La₃Ni₂Rh₇ (space group R-3m) was studied in DFT (r2SCAN), where its volume per atom equals 17.4 A^3/atom.